Computed values

Compound & Space group & Case & Method & Remark & Result \\
\hline
FeAlF5 & Immm & +0.75% uniaxial strain along [010] & DFT (PBEsol) & - & longest Fe bond length in the first coordination shell 1.932 Å; average transverse strain -0.106 % \\
CdHgCl4 & P-4m2 & - & PBE+D3(BJ) & - & lowest zone-centre optic mode frequency (negative when imaginary) 10.19 cm^-1; direction-averaged optical dielectric constant 4.170 \\
MnNbSi2 & P21 & - & DFT (PBE) & doubtful: it includes the strain energy of another functional's geometry & E_form -0.3 eV atom⁻¹ \\
HfTi3N4 & Cmmm & - & DFT (PBEsol) & - & near-Fermi-level density of states (DOS, window half-width ≈ 0.2 eV) 0.400 states/eV per atom \\
AuCuIn2Sn4 & P-3m1 & -1.6% biaxial strain in the (10-10) plane & DFT (r2SCAN) & - & c-axis length 11.53 Å; mass per unit volume 8.127 g/cm^3; nearest-neighbor distance averaged over all atoms 2.783 Å; shortest center-to-vertex distance in the Au coordination polyhedron 2.824 Å; longest Au bond length in the first coordination shell 2.981 Å; perpendicular strain ε_⊥ along the (10-10) normal 1.798 % \\
3R-NbS2 & R3m & - & vdW-DF-cx & - & near-Fermi-level density of states (DOS, window half-width ≈ 0.2 eV) 0.878 states/eV per atom; Fermi-surface average of v_F 2.443 10⁵ m/s; isotropically averaged Drude plasma energy 3.139 eV; free-carrier plasma energy in the ab plane 3.619 eV; intraband plasma energy for polarisation parallel to the c axis 1.833 eV; bulk resistivity × MFP, directional mean 14.60 10⁻¹⁶ Ω m² \\
CoAuSn8 & C222 & - & PET-OMat-S (machine-learned potential) & without LO-TO splitting & maximum zone-center phonon frequency (no LO-TO splitting) 184 cm^-1 \\
spinel mercury thiochromite & - & -3% uniaxial strain along [001] & DFT (PBEsol) & - & average volume per atom 19 A^3/atom \\
GaAl2PAs2 & Cm & - & DFT (PBEsol) & - & E_form -0.4 eV atom⁻¹ \\
Al2PAs & P3m1 & - & DFT (PBEsol) & - & lattice constant a 3.931 Å; c-axis length 6.459 Å; mass per unit volume 3.071 g/cm^3; nearest-neighbor distance averaged over all atoms 2.394 Å \\
Sc2InN3 & I4/mmm & -2.25% uniaxial strain along [001] & DFT (LDA) & - & strain energy 5.874 meV per atom; σ_uniaxial (tensile > 0) -7.582 GPa \\
LaNi2P2 & I4/mmm & - & DFT (PBE) & - & near-Fermi-level density of states (DOS, window half-width ≈ 0.2 eV) 0.389 states/eV per atom; isotropically averaged Drude plasma energy 3.924 eV; free-carrier plasma energy in the ab plane 3.732 eV; intraband plasma energy for polarisation parallel to the c axis 4.283 eV; bulk resistivity × MFP, directional mean 15.57 10⁻¹⁶ Ω m²; ρλ perpendicular to the c-axis 17.36 10⁻¹⁶ Ω m² \\
CaMn2Ga2 & I4/mmm & - & MACE-MPA-0 (machine-learned potential) & without LO-TO splitting & maximum zone-center phonon frequency (no LO-TO splitting) 210 cm^-1 \\
MgCdSTe & R3m & +1% biaxial strain in the (11-20) plane & DFT (PBE) & - & lattice constant a 4.373 Å; c-axis length 21.78 Å; mass per unit volume 4.131 g/cm^3; nearest-neighbor distance averaged over all atoms 2.635 Å; shortest center-to-vertex distance in the Te coordination polyhedron 2.794 Å; longest Te bond length in the first coordination shell 2.843 Å \\
FeCoB2 & Amm2 & -1% uniaxial strain along [100] & DFT (LDA) & - & computed band gap 0.0 eV \\
TiGeSi2O8 & P3m1 & - & DFT (PBEsol) & - & CBM effective mass 4.18 m0 \\
AuNiF4 & Cmmm & - & PBE+U & - & average volume per atom 14 A^3/atom \\
ZrTi2N3 & P-3m1 & - & PW91 & - & near-Fermi-level density of states (DOS, window half-width ≈ 0.2 eV) 0.363 states/eV per atom \\
dipotassium trisulfide (K2S3) & Cmc21 & +3% biaxial strain in the (001) plane & DFT (PBEsol) & - & strain energy 5.639 meV per atom; avg. in-plane stress (+ = tension) 1.094 GPa \\
SnZnTe2 & I4/mcm & - & LDA (VWN) & - & near-Fermi-level density of states (DOS, window half-width ≈ 0.2 eV) 0.454 states/eV per atom \\
chalcopyrite CuGaS2 & I-42d & started as Cc & DFT (PBE) & - & E_form -0.6 eV atom⁻¹ \\
spinel cobaltosic oxide & - & +2.4% biaxial strain in the (111) plane & PW91 & - & magnetic moment per atom 0.0 μB/atom \\
InAlNSb & P-4m2 & - & MACE-MPA-0 (machine-learned potential) & - & lowest zone-centre optic mode frequency (negative when imaginary) 32.80 cm^-1 \\
RuCo2Ni2Si10 & R3m & - & DFT (r2SCAN) & - & near-Fermi-level density of states (DOS, window half-width ≈ 0.4 eV) 0.261 states/eV per atom \\